Crystal & System & Method & Remark & Minimum activation energy for a single proton jump to another O, charge state +1 [eV] \\
\hline
H_i in amorphous InGaZnO4 & avg. of 6 sites, 2 In + 1 Ga around the O of the OH group & HSE06 & a learned potential made the glass; not checked against measurements & 0.58 \\